DFT results

[r²SCAN] LaTiO2S (P4/mmm), external pressure of 8 GPa: DOS within ~0.2 eV of E_F = 0.346 states/eV per atom
[LAK] PtNiSi4 (R-3m), external pressure of 2.5 GPa: DOS within ~0.2 eV of E_F = 0.296 states/eV per atom
[r²SCAN] In2NSb (P3m1): DOS within ~0.2 eV of E_F = 0.353 states/eV per atom, Fermi velocity averaged over the Fermi surface = 4.634 10⁵ m/s
[r²SCAN] MoReTe4, nanosheet: DOS within ~0.2 eV of E_F = 0.328 states/eV per atom